Calculated properties

crystal & symmetry & system & theory & remark & result \\
\hline
β-Si$_3$N$_4$(0001) surface terminated with 6.0 OH and 6.0 NH per nm² & - & gain peak (mostly the rock of CH3 bonded to N) in the infrared difference spectrum (after less before, reacting groups only, field normal to the surface, 20 cm-1 line width) of the step O-H* + Hf(NMe2)4 → O-Hf(NMe2)3* + HNMe2, supercell cross-section 1.5 nm² & r2SCAN+rVV10 & not checked against measurements; the product may have lower forms & integrated absorption intensity A gained per cell, as for one IR line of equal height 12 km/mol \\
amorphous indium gallium zinc oxide with an atomic ratio of In:Ga:Zn = 1:1:2 & - & O atom (bonded to 2 In and 2 Zn; 3.23 Å from the defect) at an O vacancy (charge +2; the missing O was bonded to 2 In, 1 Ga and 1 Zn; nearest metals In at 2.3 Å, Zn at 2.5 Å, Ga at 2.8 Å, In at 2.8 Å and Ga at 3.0 Å) & DFT-r2SCAN & such values missed their lab check; a learned potential made the glass & ¹⁷O quadrupolar coupling constant C_Q 1.62 MHz; asymmetry parameter η of the electric field gradient tensor 0.56 \\
4H-carborundum & - & potassium-on-silicon substitution, 4H, site Si_k, q = +1, 2S = 2, n$_{def}$ = 1 × 10²⁰ cm⁻³, no phonon-carrier scattering, directional avg. & r2SCAN + T-matrix and Boltzmann transport & this method missed its lab check on dopants that give free carriers; the defect's scattering is probably a little low; leaves out scattering by the defect's spin or reorientation & LTC at 300 K with the defect modelled solely by changes in interatomic force constants 167 W m-1 K-1 \\
HfS2 (P-3m1) with P on 5.56% of the S sites (1.7×10²¹ cm⁻³) & - & bulk layered crystal, periodic array of neutral dopants, at the undoped r2SCAN+rVV10 lattice, no spin-orbit coupling & r2SCAN on r2SCAN+rVV10 geometries & not checked against measurements & calculated host bandgap before doping 1.388 eV \\
the gas-phase abstraction Sn(CH3)4 + O → Sn(CH2)(CH3)3 + OH & - & - & transition-state theory with Eckart tunneling on PBE0-D3(BJ)//ωB97X-D3(BJ) & - & common logarithm of the high-pressure limiting rate coefficient in cm³ molecule⁻¹ s⁻¹ at 100 °C -11.4; common logarithm of the high-pressure limiting rate coefficient in cm³ molecule⁻¹ s⁻¹ at 200 °C -11.3; common logarithm of the high-pressure limiting rate coefficient in cm³ molecule⁻¹ s⁻¹ at 300 °C -11.2; common logarithm of the high-pressure limiting rate coefficient in cm³ molecule⁻¹ s⁻¹ at 400 °C -11.2 \\
Hf diffusion along the Σ3 (111)[1-10] symmetric tilt grain boundary in fcc Cu & - & - & RPBE & the same calculation in r2SCAN missed its lab check & energy penalty for substitutional occupancy by Hf relative to its most stable state there 0.00 eV; relative stability of the Hf_Cu–V_Cu pair (energy above the most stable Hf state there) 0.84 eV \\
amorphous indium gallium oxide with an atomic In:Ga ratio of 1:2 & - & O atom (bonded to 1 In and 2 Ga; 2.56 Å from the defect) at an O vacancy (charge 0; the missing O was bonded to 1 In and 2 Ga; nearest metals Ga at 1.6 Å, In at 1.7 Å, Ga at 1.9 Å, Ga at 3.0 Å and Ga at 3.4 Å) & LAK on r2SCAN geometries & such values missed their lab check; a learned potential made the glass & ¹⁷O quadrupolar coupling constant C_Q 4.47 MHz \\
GaN & P63mc & Na on Ga's site at the threading edge (a-type) dislocation, Burgers vector 1/3⟨11-20⟩, line along [0001], glide plane (1-100), core structure: 8 ring, one defect per 10.4 Å of line & DFT-r2SCAN & - & shortest interatomic distance from Na in the bulk crystal (charge state -2) 2.20 angstrom; Lowdin charge of Na, bulk defect in charge state -2 0.80 e \\